r²SCAN+rVV10 predicts that orthorhombic MgGeN<sub>2</sub> (100) with a hexagonal Ti (0001) overlayer has a minimum distance across the interface d<sub>min</sub> of 1.91 angstrom and an interfacial dipole of 1.25 eV.

DFT (r2SCAN) predicts that monoclinic BiScHf<sub>2</sub>O<sub>8</sub> (space group #3) has a V/N of 12.4 Å³ per atom.

DFT (PBEsol) predicts that cubic Co<sub>3</sub>GaC (space group #221) has a B<sub>0</sub> of 256 GPa.

r²SCAN+rVV10 predicts that rhombohedral Ga<sub>2</sub>O<sub>3</sub> (10-11) with a rutile IrO<sub>2</sub> (100) overlayer has a minimum distance across the interface d<sub>min</sub> of 1.84 angstrom and an interfacial dipole of -0.126 eV.

DFT (r2SCAN) gives Ga4Ti3O12 (space group C2/m) a crystal density of 4.93 g/cm^3, an E<sub>hull</sub> (compound itself excluded from the hull) of 9 meV per atom and an energy of cohesion of 5.80 eV/atom.

r²SCAN+rVV10 gives Im-3m Fe(110) on Pm-3m CsBr(110) (remark: this method failed a lab check: work of separation) a work of interfacial separation of 0.551 J m⁻².

r²SCAN+rVV10 gives skutterudite IrSb<sub>3</sub> (110) with a bcc V (110) overlayer, fit 2 a minimum distance across the interface d<sub>min</sub> of 2.40 angstrom.

r²SCAN+rVV10 gives C49 ZrSi<sub>2</sub> (021) with a hexagonal MnBi (10-11) overlayer a work of interfacial separation of 1.91 J m⁻², a minimum distance across the interface d<sub>min</sub> of 2.37 angstrom and a work function difference (film minus the substrate) of -1.30 eV.

r²SCAN+rVV10 with HSE06 band edges gives the rutile IrO<sub>2</sub> (100)/rhombohedral CaPtF<sub>6</sub> (12-32) contact (remark: this method failed a lab check: a barrier's change between two metals on one substrate) a barrier height Φ<sub>Bn</sub> of 1.19 eV and a barrier height Φ<sub>Bp</sub> of 3.46 eV.

r²SCAN+rVV10 predicts that orthorhombic SrN<sub>6</sub> (001) with a trigonal Ag<sub>2</sub>F (10-10) overlayer (remark: this method failed a lab check: work of separation) has a work of interfacial separation of 0.793 J m⁻².

DFT (r2SCAN) predicts that hexagonal W<sub>2</sub>ReC<sub>3</sub> (space group #187) has a B<sub>0</sub> of 415 GPa.

r²SCAN+rVV10 with HSE06 band edges predicts that Fm-3m MgO(100) on I-42d CdGeAs2(100) has a band offset VBM(film) − VBM(substrate) of -2.99 eV and a band offset CBM(film) − CBM(substrate) of 3.25 eV.